Si [Fd-3m], interstitial B at the Frank partial of vacancy type, Burgers vector 1/3⟨111⟩, line along ⟨110⟩, fault plane (111), core structure: 5/7 ring, with every atom fourfold, one defect per 15.4 Å of line; HSE06 on r²SCAN geometries (remark: not checked against measurements); most stable charge state at the dislocation core with the Fermi level at mid-gap -1 e; lowest-formation-energy charge state in the bulk crystal, EF at midgap 1 e; (+1/0) transition level above the bulk valence band maximum for the defect at the dislocation core 0.30 eV; (0/-1) transition level above the bulk valence band maximum for the defect at the dislocation core 0.48 eV; ε(+1/-1) − E_VBM in the bulk 0.89 eV
monoclinic gallium(III) oxide, nitrogen substitutional on oxygen adjacent to a gallium vacancy (NO–VGa), Ga site with 4 O neighbours at a mean 1.84 Å and O site with 3 Ga neighbours at a mean 1.87 Å, magnetic moment 1 μ_B at q = -1 and 0 μ_B at q = -2, metastable configuration at q = -1; HISS (remark: one charge is never the lowest (negative U); this method missed its lab check); (−/2−) thermodynamic transition level above the valence band edge 2.97 eV; (−/2−) thermodynamic transition level below the conduction band edge 2.42 eV